When Zr$_{3}$Cu$_{2}$NiGa$_{3}$ in P-62m is calculated with BEEF-vdW, the volume is 16.4 Å³ per atom. We ran GGA-PBEsol on RuPt in P4/mmm and found that its volume is 14.1 Å³ per atom. When MnCN$_{2}$ in R-3m is calculated with PBEsol+SOC, the largest spin moment on one atom is 4.298 μB and the largest orbital moment on one atom, in size is 0.001 μB. We ran GGA-PBEsol on TaZr$_{3}$C$_{4}$ in Pm-3m and found that its phonon-limited resistivity at 300 K is 18.0 μΩ cm. We ran MACE-MPA-0 (machine-learned potential) on BaPtSi3 in I4mm and found that its lowest optical phonon at the zone centre (negative if imaginary) is 107.4 cm⁻¹. We ran r2SCAN+rVV10+SOC on InGa$_{4}$P$_{2}$As$_{3}$ in R3m ((0001) plane strained biaxially by -2.4%) and found that its volume is 21.8 Å³ per atom. When K$_{3}$InI$_{4}$ in I4/mmm ([100] axis strained uniaxially by +3%) is calculated with r²SCAN, the energy relative to the unstrained cell is 3.389 meV/atom and the uniaxial stress, positive in tension is 0.765 GPa. When In$_{5}$Al$_{2}$Sb$_{3}$As$_{4}$ in R3m is calculated with r2SCAN0, the theoretical band gap is 0.81 eV. When FrRbKH$_{3}$ in C2/m is calculated with r²SCAN (remark: doubtful), the electron effective mass is 0.45 electron masses. We ran HSE on SrPb$_{2}$Te$_{3}$ in P-3m1 and found that its elastic Debye temperature is 185.8 K. When LaScNb2O8 in I-4 is calculated with r2SCAN+D3(BJ)-ATM, the formation energy is -3.35 eV per atom. When Ga$_{2}$B$_{3}$As$_{3}$Sb$_{2}$ in Imm2 is calculated with GGA-PBEsol, the density of states within about 0.2 eV of the Fermi level is 0.083 states/eV per atom, the shear modulus (Hill average) is 58.34 GPa, the Young's modulus (Hill average) is 144.4 GPa, the Poisson's ratio (Hill average) is 0.238, the Vickers hardness (empirical estimate) is 8.809 GPa and the longitudinal speed of sound in a polycrystal is 5.458 km/s.